r2SCAN gives O vacancy with added F near the amorphous HfO$_{2}$/amorphous In$_{3}$GaZn$_{2}$O$_{8}$ interface (0.8 angstroms inside the HfO$_{2}$ (amorphous) from interface 1) (remark: one site in one model; the defect moves or rebonds away from this site; a lower structure may be missing; not checked against measurements) a binding energy relative to interstitial F 5.7 Å into amorphous HfO$_{2}$, bound positive, Fermi level at the amorphous In$_{3}$GaZn$_{2}$O$_{8}$ valence band edge of 0.29 eV, a binding energy relative to interstitial F 5.7 Å into amorphous HfO$_{2}$, bound positive, midgap Fermi level of amorphous In$_{3}$GaZn$_{2}$O$_{8}$ of 0.29 eV and a binding energy (positive if bound) relative to interstitial F 5.7 Å into the amorphous HfO$_{2}$, Fermi level at the CBM of amorphous In$_{3}$GaZn$_{2}$O$_{8}$ of 0.29 eV.